Simulation summary

EuTiSbO6 (P312) / the free ion's multiplets / 300 K effective moment of the f-block ion in the free-ion limit 3.1 μB
Cs2EuAlO4 (I-4) / the free ion's multiplets / 300 K effective moment of the f-block ion in the free-ion limit 3.1 μB
CeYSc2O6 (Pmn21) / the free ion's multiplets / 300 K effective moment of the f-block ion in the free-ion limit 2.6 μB
UPtGe (Imm2) / the free ion's multiplets / 300 K effective moment of the f-block ion in the free-ion limit 3.7 μB
TmScTeS2 (Pmmn) / the free ion's multiplets / 300 K effective moment of the f-block ion in the free-ion limit 7.6 μB
KEu2InS4 (I-42m) / the free ion's multiplets / 300 K effective moment of the f-block ion in the free-ion limit 7.9 μB
Sm2Mo2C3 (C2/m) / the free ion's multiplets / 300 K effective moment of the f-block ion in the free-ion limit 1.6 μB
rhombohedral EuOF / the free ion's multiplets / 300 K effective moment of the f-block ion in the free-ion limit 3.1 μB
TmAgTe2 (P3m1) / the free ion's multiplets / 300 K effective moment of the f-block ion in the free-ion limit 7.6 μB
NaEuTiO4 (P4/nmm) / the free ion's multiplets / 300 K effective moment of the f-block ion in the free-ion limit 3.1 μB
YbVO4 (I41/amd) / the free ion's multiplets / 300 K effective moment of the f-block ion in the free-ion limit 4.5 μB
YbNi4Au (F-43m) / the free ion's multiplets / 300 K effective moment of the f-block ion in the free-ion limit 4.5 μB